DFT results

* Mn2CoZn in P4mm, #99, at 2.5 GPa: HSE12s average DOS within approximately ±0.2 eV of the Fermi level 0.261 states/eV per atom, spin polarization P close to the Fermi level -16.40 %, highest spin moment of any atom 4.591 μB
* ordered Ti2Mo0.5W0.5C2 in Pm, #6, +1.5% equibiaxial strain in (001), other strain components zero: r2SCAN meta-GGA average DOS within approximately ±0.2 eV of the Fermi level 0.301 states/eV per atom, strain energy 9.043 meV atom⁻¹, mean in-plane stress σ∥ (positive = tensile) 7.868 GPa